First-principles data

We ran r²SCAN on lithium bismuthate (#161) and found that its calculated least direct gap is 1.25 eV. Experiment gives LiBiO3 (Pccn) an optical gap of 1.8 eV (diffuse reflectance).
When Be3Se4Zn (#25) is calculated with HSE06, the calculated least direct gap is 3.36 eV, the calculated band gap with spin-orbit coupling is 3.26 eV, the density is 4.59 g/cm³ and the energy above competing phases is 23 meV/atom.
When As3GaSnZn (#20) is calculated with HSE06, the calculated least direct gap is 0.78 eV, the density is 5.38 g/cm³ and the energy above competing phases is 4 meV/atom.
When Sc(C2H3O3N2)(OH)F (#9) is calculated with HSE06, the calculated least direct gap is 6.20 eV, the density is 2.17 g/cm³ and the energy above competing phases is 48 meV/atom.
We ran HSE06 on Be2ClF7 (Cc) and found that its calculated least direct gap is 5.98 eV.
We ran HSE06 on Al6O16Sr4W (#82) and found that its calculated least direct gap is 5.21 eV and its calculated band gap with spin-orbit coupling is 5.21 eV.
When alpha-manganese(II) telluride is calculated with HSE06, the calculated least direct gap is 2.17 eV. In the lab, it shows a smallest direct gap of 1.3 eV (NiAs type, approximate).
When AgLuMgTe3 (#156) is calculated with HSE06, the calculated least direct gap is 1.88 eV.